| Crystal | System | Method | Remark | Result |
|---|---|---|---|---|
| O_i near the a-HfO2/a-SiO2 interface | 2.1 Å deep in a-HfO2 from interface 2, coordination 1 Hf + 1 Si (q = 0), 2 Hf + 1 Si (q = -2) | HSE06 | one site in one model; its depth differs with its charge | net magnetic moment (spin only) in charge state -1 1 μ_B; d_min of the O atom (bond to Si, q = -1) 1.610 Å; IAO-based partial atomic charge on O at total charge -1 -0.85 e; Hirshfeld spin on the main spin-bearing atom, O, q = -1 0.65 μ_B |
| an N vacancy near the interface of HfO2 on GaN(0001) | 6.2 Å into the GaN from interface 2, the N face, (000-1), of GaN against HfO2, at a site bonded to 4 Ga | HSE06 | one site in one model | net magnetic moment (spin only) in charge state +2 1 μ_B; minimum Ga–Ga distance across the vacancy (q = +2) 3.47 Å; Hirshfeld spin on the main spin-bearing atom, Ga, q = +2 0.16 μ_B |
| oxygen vacancy near the a-La2O3/a-HfO2 interface | a-HfO2 side, 0.4 Å from interface 2, local coordination 3 Hf + 1 La | HSE06 | one site in one model | net magnetic moment (spin only) in charge state -2 0.00 μ_B; minimum Hf–Hf distance across the vacancy (q = -2) 3.27 Å |
| NH2 at an tellurium site in freestanding monolayer 2H-MoTe2 | - | HSE06 | may be a broken-symmetry spin state; such sites, shapes and spins missed their lab check | total spin magnetisation (q = -1) 2 μ_B |
| complex of added F and an N dangling bond (back bonds to two Ga and one Al) in the vicinity of the Al2O3–Al0.25Ga0.75N(0001) interface | in the Al0.25Ga0.75N, 1.3 Å away from interface 2 with Al2O3, nitrogen face (000-1) | HSE06 | one site in one model; the passivant doesn't stay bonded at the defect; the defect moves or rebonds away from this site | net magnetic moment (spin only) in charge state -2 0.00 μ_B; d_min of the F atom (bond to Al, q = -2) 1.890 Å; IAO-based partial atomic charge on F at total charge -2 -0.50 e |
| an O vacancy near the interface of Hf0.5Zr0.5O2/SiO2 on Si(001) | 1.3 Å into the amorphous SiO2 from interface 4, the lower (001) face of Si against SiO2, at a site bonded to 2 Si | HSE06 | one site in one model | net magnetic moment (spin only) in charge state 0 0.00 μ_B; minimum Si–Si distance across the vacancy (q = 0) 2.56 Å |
| As vacancy near the pseudomorphic Al0.25Ga0.75As/GaAs(001) interface | d = 0.7 Å from interface 1 into GaAs, NN: 4 Ga | HSE06 | one site in one model; the defect moves or rebonds away from this site | net magnetic moment (spin only) in charge state -3 0.00 μ_B; minimum Ga–Ga distance across the vacancy (q = -3) 2.41 Å |
| an O dangling bond (backed by one Ge) with added H near the interface of GeO2 on Ge(111) | 5.3 Å into the amorphous GeO2 from interface 2 | HSE06 | one site in one model | net magnetic moment (spin only) in charge state 0 0.00 μ_B |